compound  symmetry  functional  remark  result
monoclinic Pd$_{3}$Ge$_{4}$  C2/m, monoclinic  MACE-MPA-0 (machine-learned potential)  -  mean atomic volume 17.8 Å^3/atom
orthorhombic AgNi$_{2}$GaF$_{8}$  Cmmm, orthorhombic  PBEsol  doubtful: the gap is so narrow that the bands may be inverted  directionally averaged hole effective mass (harmonic mean) 2.938 m₀
rhombohedral Ta$_{3}$TiVC$_{5}$  R3m, rhombohedral  HSE06  -  DOS within ~0.4 eV of E$_{F}$ 0.278 states/eV per atom
tetragonal Pb$_{3}$Sn$_{2}$SeTe$_{4}$  I4/mmm, tetragonal  PBEsol  -  K$_{0}$ 46 GPa